Calculated properties

Fe2B in Fddd
functional: r2SCAN + spin-orbit coupling
magnetic anisotropy energy density: 0.0033 MJ/m³
magnetic anisotropy energy (MAE): 0.0003 meV per magnetic atom
experiment: Fe2B (I4/mcm): magnetic anisotropy constant 0.43 MJ/m³ (magnitude only)

rhombohedral SnVS$_2$ (tin vanadium sulfide) in R$\bar{3}$m
functional: r2SCAN + spin-orbit coupling
magnetic anisotropy energy density: 0.0030 MJ/m³
magnetic anisotropy energy (MAE): 0.0015 meV per magnetic atom

tetragonal TaCo$_3$In$_2$ intermetallic in P4/mmm
functional: r2SCAN + spin-orbit coupling
magnetic anisotropy energy density: 0.15 MJ/m³
magnetic anisotropy energy (MAE): 0.028 meV per magnetic atom

tetragonal Ti$_4$MoMn$_5$ intermetallic in P4/mmm
functional: r2SCAN + spin-orbit coupling
magnetic anisotropy energy density: -0.046 MJ/m³
magnetic anisotropy energy (MAE): -0.013 meV per magnetic atom

cobalt nickel gold nitride (CoNi2AuN) in No. 123
functional: r2SCAN + spin-orbit coupling
magnetic anisotropy energy density: 3.17 MJ/m³
magnetic anisotropy energy (MAE): 1.1 meV per magnetic atom
μ₀H_K: 16 T
dimensionless magnetic hardness (κ): 4.02
upper bound on (BH)_max: 49 kJ/m³

CrRhPt2 in P4/mmm
functional: r2SCAN + spin-orbit coupling
magnetic anisotropy energy density: -2.64 MJ/m³
magnetic anisotropy energy (MAE): -0.94 meV per magnetic atom

tetragonal FeNi$_{12}$Pt$_3$ intermetallic in P4/mmm
functional: r2SCAN + spin-orbit coupling
magnetic anisotropy energy density: -0.32 MJ/m³
magnetic anisotropy energy (MAE): -0.029 meV per magnetic atom

hexagonal Mn$_2$Ge (manganese germanide) in P6$_3$/mmc
functional: r2SCAN + spin-orbit coupling
magnetic anisotropy energy density: 0.67 MJ/m³